Relaxed structures from a DFT study of a free-standing (211) film of 5 cation layers cut from antipolar orthorhombic (Pbca) Hf0.5Zr0.5O2; indexed on a 10.0 × 5.2 × 5.1 Å cell, Hf and Zr in alternate planes, in-plane lattice relaxed, with areas as cut, bare

They can include metastable forms, forms that only their symmetry keeps from distorting, and reference structures, such as a clean host or a free molecule. Many lattices were held, and may come from another functional. Learned potentials proposed many of the starting structures, and made any amorphous part.

A film (20 Hf, 80 O and 20 Zr atoms), relaxed in r2SCAN+rVV10 with the lattice free:
120
Lattice="7.1924 0.0054 0 0.2537 12.2377 0 0 0 28.3" pbc="T T F"
O 5.102 8.184 6.991
O 4.245 3.281 7.214
O 2.346 9.459 7.198
O 3.22 6.063 7.287
O 6.931 0.201 7.407
O 6.903 5.81 7.443
O 3.557 12.179 7.501
O 1.37 3.162 7.893
O 6.924 9.983 7.915
Zr 4.922 5.016 7.998
Zr 1.594 11.084 8.007
Zr 6.685 7.896 8.12
Hf 3.473 8.121 8.14
Zr 3.223 1.892 8.22
Hf 1.585 5.242 8.228
Hf 5.435 11.36 8.268
Hf 7.036 1.917 8.529
O 1.553 7.301 8.763
O 5.077 1.163 8.856
O 1.493 0.851 9.14
O 4.263 9.9 9.107
O 6.052 3.723 9.205
O 5.188 6.852 9.16
O 3.259 4.751 9.455
O 1.604 10.409 9.916
O 0.705 5.378 10.158
O 6.929 8.329 10.244
O 6.16 11.508 10.183
O 3.364 2.246 10.338
O 3.372 7.949 10.454
O 6.958 1.872 10.621
Zr 1.482 7.173 10.949
O 3.527 12.061 10.95
Zr 4.982 1.016 11.069
Zr 3.36 10.039 11.071
Zr 6.803 3.987 11.165
Hf 5.299 7.327 11.201
Hf 1.668 1.155 11.259
Hf 7.215 10.193 11.334
Hf 3.449 4.109 11.369
O 5.144 5.311 11.445
O 1.527 3.231 11.77
O 5.306 9.43 11.804
O 5.102 2.882 12.07
O 1.719 9.047 12.058
O 2.477 5.836 12.164
O 0.833 11.936 12.158
O 7.007 6.997 12.409
O 5.117 0.181 12.923
O 4.317 7.558 13.134
O 2.496 1.383 13.171
O 3.473 10.446 13.233
O 7.059 4.354 13.324
O 7.104 10.038 13.5
O 3.449 3.994 13.593
O 6.978 1.927 13.899
Zr 1.513 3.123 14.034
Zr 5.176 9.289 13.979
Zr 3.319 6.079 14.111
Zr 7.085 12.163 14.138
Hf 5.359 3.293 14.2
Hf 1.854 9.441 14.174
Hf 3.509 0.063 14.338
Hf 7.165 6.231 14.296
O 1.66 7.44 14.393
O 5.238 5.363 14.723
O 1.848 11.546 14.808
O 1.606 5.01 15.021
O 4.33 1.805 15.133
O 6.155 7.929 15.135
O 5.456 11.157 15.098
O 3.523 9.139 15.404
O 1.627 2.333 15.918
O 6.166 3.477 16.148
O 0.884 9.655 16.106
O 6.957 0.322 16.27
O 3.561 6.483 16.276
O 7.16 6.13 16.546
O 3.646 12.157 16.506
O 3.486 4.059 16.859
Zr 5.225 5.244 16.957
Zr 1.729 11.395 16.981
Zr 3.394 2.041 17.11
Zr 7.013 8.222 17.05
Hf 1.866 5.391 17.15
Hf 5.579 11.565 17.234
Hf 3.693 8.342 17.269
O 5.372 9.539 17.339
Hf 7.2 2.183 17.37
O 1.734 7.485 17.704
O 5.328 1.394 17.862
O 5.302 7.112 18.013
O 1.744 1.042 18.077
O 0.745 3.978 18.128
O 2.74 10.047 18.131
O 7.291 11.143 18.386
O 5.368 4.571 18.87
O 2.594 5.601 19.108
O 3.481 2.51 19.167
O 7.179 8.505 19.189
O 4.65 11.672 19.153
O 3.614 8.213 19.476
O 7.155 2.039 19.569
Zr 1.648 7.436 19.821
Zr 7.094 4.105 20.116
Hf 5.457 7.474 20.09
Zr 3.503 10.27 20.072
Zr 5.202 1.197 20.222
Hf 1.985 1.479 20.154
Hf 3.766 4.35 20.282
Hf 7.341 10.474 20.284
O 1.954 11.63 20.347
O 7.255 6.212 20.434
O 5.423 9.407 20.82
O 1.804 3.518 20.875
O 1.716 9.172 20.931
O 5.442 3.299 21.046
O 4.403 6.085 21.068
O 6.551 12.072 21.129
O 3.551 1.081 21.309
